Task: estimate the HSE06 result for CrSi2-type tantalum digermanide (remark: doubtful: it includes the strain energy of another functional's geometry).
Answer: ΔEf -0.3 eV per atom

Q: What does HSE06 give for Cr3W6Re2 (C2/m)?
A: The ΔEf is 0.4 eV per atom.

Task: estimate the r2SCAN+D3(BJ) result for GaCuSeTe (No. 160).
Answer: ΔEf -0.1 eV per atom

Q: What does rev-vdW-DF2 give for tungsten dioxide (No. 15)?
A: The ΔEf is -2.0 eV per atom.
Experimentally, WO2 (P21/c) has a formation enthalpy of -570 kJ/mol (298 K).

Q: What does r²SCAN give for Ca2Co2CuO5 (Amm2)?
A: The ΔEf is -1.8 eV per atom.

Q: What does PET-OMat-S (machine-learned potential) give for GaZnTi₆ (No. 200)?
A: The ΔEf is -0.2 eV per atom.

Task: estimate the optPBE-vdW result for CdHg₂STe₂ (No. 119).
Answer: ΔEf -0.2 eV per atom

Task: estimate the PBEsol result for TaZrHfO₆ (No. 107).
Answer: ΔEf -3.2 eV per atom

Q: What does MACE-MPA-0 (machine-learned potential) give for Ni2In-type NiMnSi?
A: The ΔEf is -0.5 eV per atom.

Q: What does PBEsol give for ordered HfCoSi₀.₅Ge₁.₅ (No. 38)?
A: The ΔEf is -0.5 eV per atom.

Q: What does WC give for CdRh₇ (No. 225)?
A: The ΔEf is 0.0 eV per atom.

Q: What does MS2 give for Pt₄YBa (No. 216) (remark: doubtful: it includes the strain energy of another functional's geometry)?
A: The ΔEf is -0.8 eV per atom.

Q: What does mBEEF give for Ge2H8NO2P (P21/c) (remark: doubtful: it includes the strain energy of another functional's geometry)?
A: The ΔEf is -0.5 eV per atom.

Task: estimate the SevenNet-0 (machine-learned potential) result for Pb6Zn2TeSSe6 (I4mm).
Answer: ΔEf -0.5 eV per atom

Q: What does MACE-MPA-0 (machine-learned potential) give for Fe₂TiB₄ (No. 71)?
A: The ΔEf is -0.6 eV per atom.

Q: What does vdW-DF-cx give for Ag₈Hf (No. 139) (remark: doubtful: it includes the strain energy of another functional's geometry)?
A: The ΔEf is 0.0 eV per atom.